formula, space group, system, method, remark, result
Nb2Ru, No. 139, "neutral point defect v(Nb), 27-atom cell, Ru-rich", HSE06, doubtful: it includes the strain energy of another functional's geometry, ΔEf 1.83 eV
Mo4Ta5V, No. 123, -, PBEsol, -, cell volume per atom 16.1 Å3/atom
ordered Mg0.2Cd0.6Hg0.2Te, No. 8, "(010) slab, 9.2 Å film", WC, -, electron affinity 3.91 eV
Sb4Te3, No. 166, "(11-20) slab, 10.8 Å film", PBEsol, -, surface formation energy 0.49 J m⁻²
CuInY4, No. 11, "(010) slab, 10.4 Å film", r2SCAN, -, work function Φ 2.59 eV
CGeY3, No. 63, "neutral point defect v(Ge), 30-atom cell", r2SCAN, -, DOS within ~0.4 eV of EF 0.737 states/eV per atom
Au4Mg3Y2, No. 164, "(11-20) slab, 9.5 Å film", PET-OMat-S (machine-learned potential), -, surface formation energy 0.88 J m⁻²
TiNiCuAl, Imm2, -, r2SCAN, -, compression modulus 166 GPa
As2ClCu2F9, No. 1, close pair, LDA+U, not the ground state; doubtful: it includes the strain energy of another functional's geometry, energy of the pair relative to the two isolated defects -0.046 eV
CdCu2S2Se2Si, No. 42, -, MACE-MPA-0 (machine-learned potential), -, cell volume per atom 21.4 Å3/atom
luzonite AsCu3S4, -, "point defect Mn(Cu) (site 1 of 2), 1 in 12", r2SCAN, -, cell parameter a 5.300 angstrom; unit-cell edge length c 10.52 angstrom; average distance from the dopant site to its 4 nearest neighbors 2.377 angstrom; change in average atomic volume 1.976 %
Li2MnO6Te, No. 5, "(100) slab, 9.5 Å film", HISS, -, total magnetic moment per atom 0.30 μB per atom